Mo12Ir2PtAl (Pmm2) | DFT-HSE06 | DOS near E_F (about ±0.4 eV) 0.697 states/eV per atom
ordered Sr0.25Ca0.75Au (P4/mmm), neutral antisite Ca on the Au sublattice, 32-atom cell | r2SCAN+SOC | DOS near E_F (about ±0.4 eV) 0.584 states/eV per atom